{"formula": "SnTe", "sg": "Cmcm", "xc": "r²SCAN+rVV10", "E_exf [meV Å⁻²]": 27.6, "per-atom exfoliation energy [meV/atom]": 140, "monolayer ionization energy [eV]": 4.15, "depth of the monolayer conduction band minimum below the vacuum level [eV]": 3.32}
{"formula": "Bi4Ni2Mg", "sg": "Cmcm, orthorhombic", "xc": "r²SCAN+rVV10", "E_exf [meV Å⁻²]": 35.6, "per-atom exfoliation energy [meV/atom]": 135, "single-layer electronic density of states at the Fermi energy [per eV per atom]": 0.44, "work function W of the 2D sheet [eV]": 4.10, "monolayer thickness between outermost atomic centers [Å]": 3.49}
{"formula": "NiNb2Se2S4", "sg": "C2/m, monoclinic", "xc": "r²SCAN+rVV10", "E_exf [meV Å⁻²]": 22.3, "per-atom exfoliation energy [meV/atom]": 74, "single-layer electronic density of states at the Fermi energy [per eV per atom]": 0.16, "work function W of the 2D sheet [eV]": 5.52, "monolayer thickness between outermost atomic centers [Å]": 3.42}
{"formula": "NbFeTe5", "sg": "P21/m, monoclinic", "xc": "r²SCAN+rVV10", "E_exf [meV Å⁻²]": 24.5, "per-atom exfoliation energy [meV/atom]": 73, "single-layer electronic density of states at the Fermi energy [per eV per atom]": 0.37, "work function W of the 2D sheet [eV]": 4.46, "monolayer thickness between outermost atomic centers [Å]": 8.23}
{"formula": "AlTe", "sg": "P-6m2, hexagonal", "xc": "r²SCAN+rVV10", "E_exf [meV Å⁻²]": 13.9, "per-atom exfoliation energy [meV/atom]": 50, "monolayer ionization energy [eV]": 5.58}
{"formula": "RhSiTe3", "sg": "R-3", "xc": "r²SCAN+rVV10", "E_exf [meV Å⁻²]": 19.4, "per-atom exfoliation energy [meV/atom]": 77, "monolayer ionization energy [eV]": 5.14}
{"formula": "Sn2Sb2Te5", "sg": "P-3m1, trigonal", "xc": "r²SCAN+rVV10", "E_exf [meV Å⁻²]": 19.6, "per-atom exfoliation energy [meV/atom]": 35, "monolayer ionization energy [eV]": 4.91}
{"formula": "C4H6FO6Tb", "sg": "C2/m, monoclinic", "xc": "r²SCAN+rVV10", "remark": "4f levels left out", "E_exf [meV Å⁻²]": 39.2, "per-atom exfoliation energy [meV/atom]": 48, "monolayer ionization energy [eV]": 6.87, "depth of the monolayer conduction band minimum below the vacuum level [eV]": 1.59}